Calculated properties

compound	symmetry	case	functional	remark	result
RbIrS₂ (rubidium iridium sulfide)	R3m, no. 160	-	PET-OMat-S (machine-learned potential)	without LO-TO splitting	highest optical phonon frequency at Γ 333 1/cm
Y₂Ti₃MnAl₄C₂	Fmmm, no. 69	-	AM05	not the ground state	calculated energy gap 0.00 eV
bismuth vanadate	I4₁/a, no. 88	on the lattice of YVO4	HSEsol	-	calculated Eg (direct) 3.034 eV
RaPbSe₂ (radium lead selenide)	R3̄m, no. 166	-	PET-MAD-S 1.6 (machine-learned potential)	-	formation energy per atom -1.40 eV atom⁻¹
TiPtSe₄ (titanium platinum selenide)	P3̄m1, no. 164	-	rVV10	-	formation energy per atom -0.70 eV atom⁻¹
La2Al2SeS3	Pm	-	GGA-PBEsol	doubtful	ε(0) 34.5
Tl4H4Te3Se	P1	-	HSE06+D3	-	calculated energy gap 0.93 eV
Mg3Pt2Au	P4/mmm	+1.5% biaxial strain in the (110) plane	AM05	-	atomic volume 16.2 Å^3/atom
RuAu intermetallic	P3̄m1, no. 164	-	DFT-LDA	-	near-Fermi-level density of states (DOS, window half-width ≈ 0.2 eV) 0.756 states/eV per atom; average vF 4.831 10⁵ m/s
Zr5TiN6	P-6m2	-	MS-PBEl	-	atomic volume 11.7 Å^3/atom
Ta₃Cu₂ intermetallic	I4/mmm, no. 139	at 4 GPa	HSE	-	softest optical mode frequency at q = 0 (negative if unstable) 100.3 1/cm
Ca₂TlIO₆	R3, no. 146	-	MACE-MPA-0 (machine-learned potential)	-	second-order elastic constant C44 28.02 GPa; νH 0.342; aggregate compressional wave velocity VP 4.727 km/s; polycrystalline shear wave velocity 2.319 km/s; θD from elastic constants 307.8 K
MnCo3Ga4	P4/mmm	+3% uniaxial strain along [001]	r²SCAN	without LO-TO splitting	highest optical phonon frequency at Γ 249 1/cm
LiZrCu₄ intermetallic	F4̄3m, no. 216	-	DFT-LDA	doubtful: it includes the strain energy of another functional's geometry	formation energy per atom -0.12 eV atom⁻¹
TiPt2	I4/mmm	-	HSE	-	calculated energy gap 0.00 eV
MgAuPd₂ intermetallic	P4/mmm, no. 123	-	r²SCAN	-	atomic volume 15.8 Å^3/atom